DFT results

Pr3Si2 (P4/mbm) by r²SCAN -> product of resistivity and electron mean free path along the least favourable axis 33.1 ×10⁻¹⁶ Ω m², charge-current spin polarization Pj 34 %